First-principles data

Compound & System & Functional & Remark & ⁷¹Ga NMR quadrupolar coupling parameter C_Q [MHz] & η (EFG) \\
\hline
amorphous Ga-Zn oxide (Ga:Zn = 1:1) & Ga atom (bonded to 4 O; 2.09 Å from the defect) at an O vacancy with one H 2.8 Å away (charge -1; as H on metal; the missing O was bonded to 2 Ga and 1 Zn; the metals nearest to the vacant site are Ga at 1.5 Å, Zn at 1.9 Å, Ga at 2.1 Å, Zn at 3.3 Å and Ga at 3.4 Å) & DFT-r2SCAN & such values missed their lab check; a learned potential made the glass; metals trap two of the electrons & 18.6 & 0.74 \\